Simulation summary

Compound	Space group	System	Theory	Remark	Calculated E_gap [eV]	experiment
tetragonal Cd3BeN2O	P4/mmm	in the unit cell of Ca3BeN2O	MS1	-	0.00	-
orthorhombic hafnium molybdenum germanide (HfMoGe)	Pnma	biaxial ε∥ = -0.5%, (010) plane	hybrid DFT (HSE06)	-	0.00	-
hexagonal chromium sulfide (CrS)	P63/mmc	in the unit cell of CrSe	DFT (r2SCAN)	-	0.00	-
tetragonal LiMgBN2	I-4m2	-	hybrid DFT (HSE06)	-	3.71	-
tetragonal Cu2NiPt intermetallic	P4/mmm	-	hybrid DFT (HSE06)	-	0.00	-
Ba2AsTaO6	Fm-3m	-	OFR2	-	2.25	-
La3TaO7	C2221	-	r2SCAN+rVV10	doubtful	4.14	La3TaO7 (orthorhombic weberite, Cmcm): band gap = 4.6 eV
orthorhombic PtSiGe	Pmn21	-	HSE12	-	0.00	-